With harmonic transition-state theory on r2SCAN+rVV10//rev-vdW-DF2, we obtain for the elementary step MoO2(C2H5)Br* + * → MoO2Br* + C2H5* on Mo(110) (remark: the same calculation in rev-vdW-DF2 missed its lab check on barriers) a log10 of the rate constant of the forward reaction in s⁻¹ at 200 °C of 7.2, a log10 of the rate constant of the forward reaction in s⁻¹ at 300 °C of 8.2, a log10 of the rate constant of the forward reaction in s⁻¹ at 400 °C of 9.0 and a log₁₀(k_−1/s⁻¹), reverse step, per site with θ = 1 for each reacting adsorbate, T = 300 °C of 5.8.